Computed values

At the r2SCAN meta-GGA level, ordered Mg0.5Cd0.5S0.5Te0.5 in P3m1 shows a lowest zone-center optical phonon frequency (negative if imaginary) of 41.89 cm^-1, a mean phonon thermal conductivity κph at a temperature of 300 K of 8.039 W m⁻¹ K⁻¹, a lattice thermal conductivity perpendicular to the c axis at 300 K of 8.283 W m⁻¹ K⁻¹, a c-axis lattice thermal conductivity at 300 K of 7.552 W m⁻¹ K⁻¹ and an average lattice thermal conductivity of the isotopically pure crystal at 300 K of 8.310 W m⁻¹ K⁻¹.

At the DFT-LDA level, RbCs2As in Fm-3m shows a lowest zone-center optical phonon frequency (negative if imaginary) of 51.93 cm^-1.

According to r2SCAN meta-GGA, Mo2Ru3Ni in P3m1 (shear strain of +2.25% between the [11-20] and [1-100] directions) has a lowest zone-center optical phonon frequency (negative if imaginary) of 62.71 cm^-1.

According to r2SCAN meta-GGA, ordered In0.5Ga1.5PBi in Amm2 has a lowest zone-center optical phonon frequency (negative if imaginary) of 34.10 cm^-1.

According to DFT (PBEsol), Sc2SnP in R-3m has a lowest zone-center optical phonon frequency (negative if imaginary) of 104.6 cm^-1.

According to PET-OMAD-S (machine-learned potential), ScZrW4 in F-43m ((111)-plane biaxial strain: -2.25%, cell clamped out of plane) has a lowest zone-center optical phonon frequency (negative if imaginary) of 138.1 cm^-1.

At the DFT (PBEsol) level, KBiSeTe in R3m shows a lowest zone-center optical phonon frequency (negative if imaginary) of 70.11 cm^-1, a mean phonon thermal conductivity κph at a temperature of 300 K of 1.631 W m⁻¹ K⁻¹, a lattice thermal conductivity perpendicular to the c axis at 300 K of 1.860 W m⁻¹ K⁻¹, a c-axis lattice thermal conductivity at 300 K of 1.173 W m⁻¹ K⁻¹ and an average lattice thermal conductivity of the isotopically pure crystal at 300 K of 1.641 W m⁻¹ K⁻¹.

At the DFT (PBEsol) level, Zn2PtAg in P4/mmm shows a lowest zone-center optical phonon frequency (negative if imaginary) of -32.28 cm^-1.

At the HSE06 hybrid DFT level, V2AlC (vanadium aluminium carbide) in R-3m shows a lowest zone-center optical phonon frequency (negative if imaginary) of 179.5 cm^-1.

At the optB88-vdW level, Hf2NbTe2 in I4/mmm shows a lowest zone-center optical phonon frequency (negative if imaginary) of 48.75 cm^-1.

At the r2SCAN meta-GGA level, Y3FeNi2 in P4/mmm shows a lowest zone-center optical phonon frequency (negative if imaginary) of 68.96 cm^-1.

At the SevenNet-0 (machine-learned potential) level, ScAuAg2 in P4mm shows a lowest zone-center optical phonon frequency (negative if imaginary) of 68.57 cm^-1.